oxygen interstitial close to the amorphous SiO2/amorphous InGaZnO4 interface, 4.7 Å from interface 1 inside amorphous InGaZnO4, coordinated by 1 Ga + 1 In + 1 O in the +2 charge state and by 2 Ga + 2 In in the -2 state by HSE06 (remark: one site in one model; the defect moves or rebonds away from this site; its depth differs with its charge; this method missed its lab check) → ε(+2/0) − E_VBM, a-InGaZnO4 1.02 eV, E_C − E_t (+2/0, a-InGaZnO4) 1.61 eV, ε(+2/0) − E_VBM, a-SiO2 1.37 eV, E_C − E_t (+2/0, a-SiO2) 6.10 eV